DFT results

## Na3Nb5O10 (Amm2)
DFT-r2SCAN results
E_form: -2.56 eV atom⁻¹

## defect chalcopyrite HgAl2Te4
DFT-HSE06 results
theoretical minimum direct band gap: 1.89 eV

## RbKGe2Cl6 (P21)
r2SCAN+rVV10 results
net magnetic moment μ: 0.00 μB/atom

## NaCaAu (F-43m)
DFT-r2SCAN results
net magnetic moment μ: 0.00 μB/atom

## GdMg8Cu (C2/m)
DFT-r2SCAN results
remark: the magnetic order is undecided
maximum atomic magnetic moment μ_max: 7.20 μB
magnetization: 0.40 T
magnitude of the spin polarization at the Fermi level: 7 %
energy gain of the FM state over the most stable alternative spin configuration: 1 meV per magnetic atom

## Tl2Hg3Se4 (C2/c)
a learned potential, which relaxed it where DFT didn't results
equilibrium volume predicted by a machine-learned interatomic potential: 26.88 Å³/atom
energy of formation from structural optimisation using only a machine-learning force field: -0.317 eV atom⁻¹
energy above the convex hull after relaxation with a machine-learned potential alone: -22 meV atom⁻¹

## As2Se2S (Cm)
HSE06+D3 results
mean atomic volume: 23.3 Å³/atom

## MgPd2 (Pnma)
DFT-r2SCAN results
D_calc: 8.58 g/cm³
energy relative to the most stable decomposition products: -12 meV atom⁻¹
cohesive energy Ec: 3.89 eV atom⁻¹
Fermi-level density of states: 0.20 per eV per atom

## MnCo2N (C2)
DFT-r2SCAN results
D_calc: 7.63 g/cm³
energy relative to the most stable decomposition products: 269 meV atom⁻¹
cohesive energy Ec: 4.39 eV atom⁻¹
Fermi-level density of states: 0.59 per eV per atom

## Li2HfO3 (Immm)
DFT-HSE06 results
theoretical band-gap energy: 5.68 eV

## PbThO3 (Pm-3m)
r2SCAN with spin-orbit coupling results
energy separation between the valence-band maximum and the split-off band in r2SCAN: 1.683 eV
VB-edge spin splitting Δv from r2SCAN: 0.000 meV
Rashba spin-orbit coupling strength at the top of the valence band in r2SCAN: 0.00 eV Å
CB-edge spin splitting Δc from r2SCAN: 0.000 meV
Rashba coupling strength αR at the bottom of the conduction band in r2SCAN: 0.00 eV Å

## FeCo3 (P4/mmm)
DFT-r2SCAN results
D_calc: 8.63 g/cm³
energy relative to the most stable decomposition products: 15 meV atom⁻¹
cohesive energy Ec: 4.81 eV atom⁻¹
Fermi-level density of states: 0.85 per eV per atom

## Ba3HgTa2O9 (P-3m1)
DFT-HSE06 results
E_form: -2.71 eV atom⁻¹

## GeReO4 (I41md)
DFT-r2SCAN results
mean atomic volume: 10.3 Å³/atom

## MoSiO5 (P4/n)
DFT-r2SCAN results
net magnetic moment μ: 0.00 μB/atom

## SnCl2 (Fm-3m)
r2SCAN+rVV10 results
D_calc: 3.89 g/cm³
energy relative to the most stable decomposition products: 72 meV atom⁻¹
cohesive energy Ec: 3.18 eV atom⁻¹
experiment: SnCl2 (Pnma): cohesive energy = 217 kcal/mol, or 3.14 eV per atom (298 K); SnCl2 (orthorhombic, Pnma): density = 3.9 g/cm³

## TaSeS (P-3m1)
r2SCAN+rVV10 results
mean atomic volume: 20.9 Å³/atom

## CaLa2S4 (I-42d)
DFT-PBE results
net magnetic moment μ: 0.00 μB/atom

## BaCu2Ge2 (I4/mmm)
DFT-r2SCAN results
net magnetic moment μ: 0.00 μB/atom

## MgMnN2 (Pnma)
DFT-r2SCAN results
maximum atomic magnetic moment μ_max: 2.46 μB
magnetization: 0.00 T
energy gain of the FM state over the most stable alternative spin configuration: -27.3 meV per magnetic atom

## Mn2F5 (P-1)
DFT-PBE results
net magnetic moment μ: 0.00 μB/atom

## TlYCo2O6 (Pmc21)
r2SCAN+U results
mean atomic volume: 10.3 Å³/atom

## MgSiO2(OH)2 (Pm)
DFT-HSE06 results
theoretical minimum direct band gap: 7.02 eV

## AgFe3CrSe5 (Cm)
DFT-r2SCAN results
maximum atomic magnetic moment μ_max: 3.23 μB
magnetization: 0.00 T
energy gain of the FM state over the most stable alternative spin configuration: -134 meV per magnetic atom